Computed values

With LAK on r2SCAN geometries, we obtain for Sb-site-doped AlSb (F-43m) with 2.7×10²⁰ Si atoms per cm³ (1.56% of that sublattice) (periodic array of neutral dopants, at the undoped r2SCAN+rVV10 lattice, no spin-orbit coupling) (remark: not checked against measurements) a L-valley energy relative to the conduction band minimum in the undoped host of 0.216 eV, a conduction valley shift (EL − Ec)_doped − (EL − Ec)_undoped of -0.002 eV, an energy of the Γ valley above the CBM (undoped) of 0.706 eV and a dopant-induced change in the offset of the zone-center conduction valley from the band edge of -0.004 eV.

With transition-state theory on RPBE//r2SCAN+rVV10, we obtain for the reaction H(g) + NH2* → NH* + H2(g) (abstraction by a radical) at a surface Si atom on otherwise hydrogen-covered 4H-SiC(0001) (a neighbouring Si bears H, 0.98 nm² cell) (remark: r2SCAN+rVV10 missed its lab check on barriers) a decadic logarithm of the rate per available site in 1/s, from the gas phase over the barrier, at 1 Torr and 1100 °C of 3.1, a decadic logarithm of the rate per available site in 1/s, from the gas phase over the barrier, at 1 Torr and 1350 °C of 3.4 and a decadic logarithm of the rate per available site in 1/s, from the gas phase over the barrier, at 1 Torr and 1600 °C of 3.7.

Calculations on a CuInP₂S₆-type monolayer of CuSbP₂Se₆ (relaxed from a polar start, dipole pointing up) with r2SCAN+rVV10 (remark: this method missed its lab check; another form is lower than the polar one) yield a height of the mobile cation above the layer's middle of 1.272 Å.

Calculations on an O-site vacancy next to substitutional Al on the Zr site in m-ZrO₂ (charge +2, spin 1/2, on the O site with 3 Zr at a mean 2.09 Å, about C1 symmetry, nucleus: Zr with 7 O at 2.04 to 2.28 Å, 4.73 Å from the atom with the most spin) with DD-PBE0 on HSE06 geometries (remark: the isotropic part is numerically unsure by about 3 MHz; the isotropic part lacks core polarization) yield an isotropic component of the ⁹¹Zr hyperfine tensor of -3.54 MHz.

Calculations on the gas-phase formation of SnCl₂F₂ and HCl from SnCl₃F and HF by protonolysis with PW6B95-D3(BJ)//ωB97X-D3(BJ) yield a ΔrH(298 K) of 33.3 kJ mol⁻¹.

With r2SCAN, we obtain for an In atom (with a share of the trapped electrons; neighbours O at 2.12, 2.22, 2.30 and 2.40 Å; nearest metal Ga at 2.75 Å; 1.8 Å from the defect) at an O vacancy (charge 0; the missing O was bonded to 1 In, 1 Ga and 1 Zn; nearest metals In at 1.8 Å, Ga at 2.0 Å, Zn at 2.2 Å, In at 3.3 Å and In at 3.5 Å) in amorphous In-Ga-Zn oxide (In:Ga:Zn = 2:3:1) (remark: not checked against measurements; a learned potential made the glass; includes a lasting rearrangement of the glass; with the core hole its sign may differ) an initial-state chemical shift of the In 1s binding energy from its mean in the defect-free film of 0.56 eV and a defect-induced initial-state shift in the In 1s binding energy of the same atom of 0.17 eV.

With HISS, we obtain for F_O in amorphous In-Ga-Zn-O (In:Ga:Zn = 2:1:3) (at an O site originally bonded to Ga at 1.86 Å, Zn at 1.99 Å, Zn at 2.07 Å, In at 2.24 Å) (remark: a learned potential made the glass; not checked against measurements; one site in one model) a Fermi level, counted upwards from the conduction band minimum, at which the ion takes two electrons and parts into a neutral O vacancy and a distant ion (charge +1) of -0.17 eV.

With RPBE//rev-vdW-DF2, we obtain for the CH₃C(O)CHC(CH₂)O* → CH₃CCHC(CH₂)O* + O* step on the (001) face of Al/Cu-terminated η2-CuAl, indexed with b < c < a (remark: not checked against measurements) a ΔE of reaction with adsorbates at infinite separation of 0.00 eV.

Calculations on the gas-phase insertion RuCl2(CO)3 + SiCl2 → Ru(SiCl3)Cl(CO)3 with ωB97X-D3(BJ) yield a length of the reacting Ru–Cl bond in the first reactant of 2.31 Å, a Mayer's bond order for the reacting ruthenium-chlorine bond in the first-listed reactant of 0.95 and a Ru Hirshfeld charge (first reactant) of 0.39 e.

With r2SCAN, we obtain for N on O's site next to Si on Hf's site in HfSiO4 (I41/amd) (charge +1) a Bader effective charge of an individual Si atom at a distance of 3.5 Å from the defect center of 3.18 e and a Bader effective charge of an individual Hf atom at a distance of 5.6 Å from the defect center of 2.73 e.

Calculations on In diffusion by exchange with a vacancy in Nb₂N (P3̄1m, trigonal) (on Nb's site, paired with a vacancy of Nb) with PBEsol on r2SCAN geometries (remark: not checked against measurements; activation energies built on it missed their lab check) yield a migration barrier within the (001) plane of 3.38 eV, an upper bound on the migration barrier for three-dimensional diffusion of 3.77 eV and a highest saddle-point energy for solute jumps, relative to the most stable solute–vacancy pair of 0.92 eV.

With HSE06, we obtain for an O vacancy with added 2 H near the interface of orthorhombic Hf0.5Zr0.5O2(100) on amorphous SiO2 (1.8 Å into the orthorhombic Hf0.5Zr0.5O2 from interface 1) (remark: one site in one model) a net spin polarization N↑ − N↓ in charge state 0 of 0.00 μB.

Calculations on the SiHCl₃ + bare wurtzite ZnO(101̄0) system (coverage 0.75 per nm², intact) with RPBE-D3//r2SCAN+rVV10 (remark: not checked against measurements; at best metastable, as a reacted form is lower in r2SCAN+rVV10) yield an energy of adsorption, negative when adsorption is favorable of -1.79 eV.

With HSE06 on r2SCAN geometries, we obtain for an O atom (bonded to 3 In; 2.93 Å from the defect) at interstitial H (charge -1; as a hydroxyl; nearest metals In at 2.3 Å, Zn at 2.4 Å, In at 2.5 Å, In at 2.7 Å and In at 2.9 Å) in a-InGaZnO (In:Ga:Zn = 10:1:1) (remark: such values missed their lab check; a learned potential made the glass; it may ionize in a larger cell; metals trap two of the electrons, and in HSE06 such forms are almost never as stable as charge +1; includes a lasting rearrangement of the glass) an oxygen-17 quadrupolar coupling C_Q of 5.73 MHz.

With DD-PBE0 on HSE06 geometries, we obtain for Al on Si's site next to P on Si's site in ZrSiO4 (I41/amd) (charge +1, spin 1/2, about Cs symmetry, nucleus: Zr with 8 O at 2.12 to 2.34 Å, 2.34 Å from the atom with the most spin) (remark: the isotropic part lacks core polarization) a ⁹¹Zr anisotropic hyperfine coupling constant b (A∥ = a + 2b) of 0.36 MHz.

Calculations on a surface Ga atom (bonded to 3 O, and to N of the adsorbate; 0.1 Å below the adsorbate-free surface's top heavy atom; one of 2 alike) beside intact adsorbed SiMe2(NMe2)2 on clean (010) surface of β-Ga₂O₃ (coverage 0.73 per nm²) with PBEsol ΔSCF on r2SCAN+rVV10 geometries (remark: its lab check passed, but had no case like this; the surface is metastable, as it has a lower form; its calibration, in a metal, may not carry over; at best metastable, as a reacted form is lower) yield a Ga 2p3/2 binding energy (referenced to the vacuum level of the adsorbate-free surface, calibrated to one measured line) of 1122.94 eV.